Calculated properties

1. amorphous InGaZnO4 of low density (5.24 g/cm³), O atom (bonded to 1 In, 1 Ga and 1 Zn at 1.83 to 2.30 Å), defect-free, quenched sample 5: DFT (r2SCAN) (remark: such values missed their lab check; a learned potential made the glass) quadrupole coupling C_Q of ¹⁷O 4.46 MHz, field-gradient asymmetry η 0.30
2. the gas-phase ligand exchange ScCl3 + AlH(CH3)2 → ScHCl2 + Al(CH3)2Cl: r2SCAN-D4//ωB97X-D3(BJ) (remark: not checked against measurements) reaction enthalpy at 298 K 52.9 kJ/mol
3. formation of Si(CH₃)₂(OC(CF₃)(CHC(CF₃)(O)))* and CH₃* from Si(CH₃)₃(OC(CF₃)(CHC(CF₃)(O)))* on the Ir(111) slab: RPBE//rev-vdW-DF2 energy of the transition state relative to the gas-phase reactant 2.10 eV
4. the gas-phase dissociation OsO3F⁺ → OsO2F + O⁺: ωB97M-V//ωB97X-D3(BJ) (remark: not checked against measurements; unsure, as CCSD(T) disagrees) dissociation energy at 0 K 7.59 eV
5. CHCHC(a) → CHC(a) + CH(a), TiN(100), N/Ti termination: optB88-vdW//rev-vdW-DF2 (remark: not checked against measurements) reaction energy (each species adsorbed separately) 1.20 eV
6. the gas-phase reaction MoF6 + Si(NH2)(OSiH3)3 → Mo(NH2)F5 + SiF(OSiH3)3, second reactant: a molecular model of an amino group on oxide; surface modeled: silicon oxynitride: transition-state theory with Eckart tunneling on PBE0-D3(BJ)//ωB97X-D3(BJ) (remark: not checked against measurements) log10 of the rate constant in cm³ molecule⁻¹ s⁻¹ (100 °C, high-pressure limit) -20.4, log10 of the rate constant in cm³ molecule⁻¹ s⁻¹ (200 °C, high-pressure limit) -19.7, log10 of the rate constant in cm³ molecule⁻¹ s⁻¹ (300 °C, high-pressure limit) -19.3, log10 of the rate constant in cm³ molecule⁻¹ s⁻¹ (400 °C, high-pressure limit) -18.9
7. bare Ru(0001), (cyclopentadienyl)tris(dimethylamido)hafnium adsorbed on a full inhibitor layer of iodoethane (bound by EtI → C2H4* + I* + ½ H2; 2.5 per nm²), 1.57 nm² cell: r2SCAN+rVV10 (remark: not checked against measurements) molecular adsorption energy (negative if bound) -0.94 eV
8. clean Ge(001)-(2×1) with a top layer of P, reaction 2 P (top layer) → P2(g) + a dimer vacancy (desorption of a group V dimer) at the two atoms of one dimer (bare P and bare P), 2.56 nm² cell: rev-vdW-DF2//r2SCAN+rVV10 (remark: not checked against measurements; for the first to leave a perfect terrace; no saddle was found) activation barrier 4.43 eV
9. clean monoclinic HfO₂(1̄11) substrate after MoCl₅ adsorption, coverage 0.76 per nm², intact: rev-vdW-DF2//r2SCAN+rVV10 (remark: not checked against measurements; at best metastable, as a reacted form is lower in r2SCAN+rVV10) adsorption energy (negative if bound) -3.02 eV
10. the gas-phase reaction Zr(OMe)4(OH2) → Zr(OMe)4 + H2O: a collision-limit estimate on ωB97M-V//PBE0-D3(BJ) (remark: not checked against measurements; at the collision or kT/h limit) log10 of an upper bound on the high-pressure rate constant in s⁻¹ (400 °C) 13.1
11. bare Mo(110) surface, bis(ethylbenzene)molybdenum adsorbed on a full inhibitor layer of pyridine (bound by pyridine → C5H4N* + ½ H2; 4.6 per nm²), 1.54 nm² cell: transition-state theory on r2SCAN+rVV10 (remark: not checked against measurements; a structure isn't fully relaxed; with estimated vibrations) Arrhenius activation energy of molecular desorption (250 °C) 0.69 eV, log10 of the prefactor of molecular desorption in s⁻¹ (250 °C) 18.4, log10 of the rate constant of molecular desorption in s⁻¹ (150 °C) 10.2, log10 of the rate constant of molecular desorption in s⁻¹ (250 °C) 11.8, log10 of the rate constant of molecular desorption in s⁻¹ (350 °C) 12.9
12. Si(100)-(2×1), with one H on each dimer atom, Hf(NO3)4 adsorbed, 1.18 nm² cell: ωB97M-V//r2SCAN+rVV10 (remark: not checked against measurements; a lower, reacted state exists) molecular adsorption energy (negative if bound) -0.61 eV